First-principles data

crystal; space group; theory; result
V3S4Se2; P3m1; rVV10; atomic volume 18.7 Å³/atom
Sc-Zr-Zn compound ScZrZn6; P-6m2; DFT-PBEsol; ΔE_f -0.31 eV/atom